Calculated properties

In the lab, AlAu (β) shows a formation enthalpy of -77.4 kJ/mol. WC gives AlAu (Pnma, #62) (remark: doubtful: it includes the strain energy of another functional's geometry) an E_f of -0.41 eV per atom.